Computed values

r2SCAN meta-GGA predicts that AlNbO₄ (aluminum niobate) (P2/c, #13) (ε_biax = -2% in the (100) plane) has a lowest optical phonon at the zone centre (negative if imaginary) of 155.8 cm⁻¹, a mean electronic relative permittivity of 4.673 and a long-wavelength refractive index (mean over directions) of 2.162.

r2SCAN+SOC predicts that Ir2AuZn4 (Cmmm) has an energy of formation of -0.26 eV per atom.